Calculated properties

* monoclinic hafnia, Hf diffusion via vacancies, q = -4: CCSD(T) embedded in RPA+ (remark: not checked against measurements) migration barrier for the shortest hop (3.31 Å) 2.28 eV
* beryllium metaphosphate in C2221, (100) slab, a half-occupied layer of O termination above a half-occupied layer of P, 2 O, a half-occupied layer of O and Be2P, from the bulk band edges: hybrid DFT (HSE06) conduction band minimum below the vacuum level 1.93 eV
* TbAuIn in P-62m, (11-21) slab, AuIn termination above Tb and, on the other side, 2 Au termination above 2 Tb: DFT (r2SCAN) average surface formation energy 1.10 J m⁻², mean tensile surface stress averaged over in-plane directions 1.3 N/m
* ferroelectric SBT, Li_Sr: r2SCAN with HSE06 band edges zero-phonon line for electron capture in charge state 0 2.92 eV, dFC (electron capture, initial charge state 0) 1.26 eV, mean phonon energy ħω for electron capture at q = 0 52 meV, lower bound to the Huang-Rhys S factor for electron capture at a centre in charge state 0 24.0, classical barrier height Eb for radiationless electron capture at defect charge 0 0.54 eV, PL band maximum ħω_max for radiative capture of a CBM electron in charge state 0 1.66 eV
* Ga3O3(PO4) in R3m, O_i: r2SCAN with HSE06 band edges N_unpaired (q = +2) 0.00, N_unpaired (q = +1) 1, N_unpaired (q = 0) 0.00, N_unpaired (q = -1) 1, N_unpaired (q = -2) 0.00
* Zn3BeTe4 in P-43m, Li_Zn, optimal growth conditions for forming the defect: r2SCAN+rVV10 with HSE06 band edges energy of formation for net charge 0 with the electron chemical potential at the VBM 0.93 eV, energy of formation for net charge -1 with the electron chemical potential at the VBM 1.03 eV
* high-pressure clinoenstatite (magnesium metasilicate), H_i, optimal growth conditions for forming the defect: r2SCAN with HSE06 band edges (remark: further charges may be stable) energy of formation for net charge +1 with the electron chemical potential at the VBM -2.08 eV, energy of formation for net charge -1 with the electron chemical potential at the VBM 6.95 eV
* hexagonal GeSb2Te4 in R-3m, (0001) surface, ending in Te over Sb, from the bulk band edges: r2SCAN+rVV10 IP 4.57 eV
* ordered Hf0.5Zr0.5O2 in Pc, W_Hf–Vac_Zr, modeled as an ordered alloy: DFT (r2SCAN) (remark: some electrons of W_Hf–v_Zr(-7) may be the host's own; W_Hf–v_Zr(-7) may not be converged; some electrons of W_Hf–v_Zr(-8) may be the host's own; W_Hf–v_Zr(-8) may not be converged; the host may rearrange around W_Hf–v_Zr(-8); a level of W_Hf–v_Zr may be missing) charge-state transition level (7-/8-) referenced to the VBM 4.76 eV
* A15 Zr3Au in Pm-3n, (110) surface, ending in Zr over Zr and Zr and, on the other side, ending in Au over Zr: DFT (r2SCAN) average surface formation energy 1.98 J m⁻², mean tensile surface stress averaged over in-plane directions 1.5 N/m
* HgBeS2 in Pna21, Co_Hg: r2SCAN with HSE06 band edges (remark: further charges may be stable) zero-phonon line for electron capture in charge state +1 2.40 eV, dFC (electron capture, initial charge state +1) 0.22 eV, mean phonon energy ħω for electron capture at q = +1 46 meV, lower bound to the Huang-Rhys S factor for electron capture at a centre in charge state +1 4.7, classical barrier height Eb for radiationless electron capture at defect charge +1 5.54 eV, PL band maximum ħω_max for radiative capture of a CBM electron in charge state +1 2.19 eV
* CsKZrS3 in C2/c, Cr on Zr's site: hybrid DFT (HSE06) charge-state transition level (2+/0) referenced to the VBM 0.65 eV, charge-state transition level (2+/0) under the CBM 2.34 eV, charge-state transition level (0/-) referenced to the VBM 1.49 eV, charge-state transition level (0/-) under the CBM 1.51 eV, charge-state transition level (-/2-) referenced to the VBM 2.61 eV, charge-state transition level (-/2-) under the CBM 0.39 eV